Calculated properties

Calculations on stishovite (SiO2) in P4_2/mnm, No. 136 (+1.2% axial strain in the [110] direction) with non-SCC DFTB (tight binding) yield an E_strained − E_unstrained of 2.056 meV/atom and a uniaxial tensile stress (negative in compression) of 7.228 GPa.
Calculations on SiGe in R-3m, No. 166 (biaxial ε∥ = +2%, (0001) plane) with MS2 yield an E_strained − E_unstrained of 10.75 meV/atom and an average of the two in-plane principal stresses (tension taken as positive) of 3.923 GPa.
Calculations on CoPt3Si8 in Cmmm, No. 65 (-1.5% axial strain in the [001] direction) with DFT-PBE (remark: doubtful) yield an E_strained − E_unstrained of 1.371 meV/atom.
Calculations on SnGeO2 in P4/nmm, No. 129 (biaxial ε∥ = +1.5%, (001) plane) with r²SCAN+rVV10 yield an E_strained − E_unstrained of 4.401 meV/atom and an average of the two in-plane principal stresses (tension taken as positive) of 3.221 GPa.
With rigid-ion Morse (force field), we obtain for BaSrTi2O6 in Imm2 (-1.2% uniaxial strain along [100]) (remark: doubtful) an E_strained − E_unstrained of 1.432 meV/atom and a uniaxial tensile stress (negative in compression) of -3.056 GPa.
Calculations on Mg2STe in P3m1 (+1.2% biaxial strain in the (11-20) plane) with DFT-PBE yield an E_strained − E_unstrained of 1.636 meV/atom and an average of the two in-plane principal stresses (tension taken as positive) of 0.789 GPa.
With DFT (LDA), we obtain for B2 TiCo in Pm-3m, No. 221 (-2.25% strain along [111], no Poisson relaxation) (remark: doubtful) an E_strained − E_unstrained of 5.857 meV/atom and a uniaxial tensile stress (negative in compression) of -7.250 GPa.
With PET-OMAD-S (machine-learned potential), we obtain for BaSrScNbO6 in P4/nmm, No. 129 (-3.6% strain along [110], no Poisson relaxation) an E_strained − E_unstrained of 19.41 meV/atom and a uniaxial tensile stress (negative in compression) of -13.66 GPa.
Calculations on hcp Mg (biaxial ε∥ = -2.4%, (11-20) plane) with DFT-PBE (remark: doubtful) yield an E_strained − E_unstrained of 6.750 meV/atom.
With MACE-MPA-0 (machine-learned potential), we obtain for La4Y2O9 in R3, No. 146 (biaxial ε∥ = -0.5%, (0001) plane) an E_strained − E_unstrained of 0.560 meV/atom and an average of the two in-plane principal stresses (tension taken as positive) of -1.153 GPa.
With GFN1-xTB (tight binding), we obtain for W7Mo in P-4m2, No. 115 (+1.5% axial strain in the [110] direction) an E_strained − E_unstrained of 1.771 meV/atom and a uniaxial tensile stress (negative in compression) of 2.001 GPa.
Calculations on TiAl in P-6m2 (+2% biaxial strain in the (0001) plane, other dimensions held) with PET-OMat-S (machine-learned potential) yield an E_strained − E_unstrained of 8.615 meV/atom and an average of the two in-plane principal stresses (tension taken as positive) of 3.799 GPa.
With LAK, we obtain for Al3PAsSb in P3m1 (-4.5% biaxial strain in the (0001) plane) an E_strained − E_unstrained of 53.37 meV/atom and an average of the two in-plane principal stresses (tension taken as positive) of -8.195 GPa.
With WC, we obtain for trigonal Te in P3221 (+1.6% uniaxial strain along [11-20]) an E_strained − E_unstrained of 0.746 meV/atom and a uniaxial tensile stress (negative in compression) of 0.511 GPa.
Calculations on Ta5TiC3Si3 in Cm (-2.25% biaxial strain in the (001) plane, other dimensions held) with PET-OMAD-S (machine-learned potential) yield an E_strained − E_unstrained of 22.04 meV/atom and an average of the two in-plane principal stresses (tension taken as positive) of -12.03 GPa.
Calculations on Fe14CoNi in Cmmm, No. 65 (biaxial ε∥ = +1%, (001) plane) with SevenNet-0 (machine-learned potential) yield an E_strained − E_unstrained of 2.147 meV/atom and an average of the two in-plane principal stresses (tension taken as positive) of 2.900 GPa.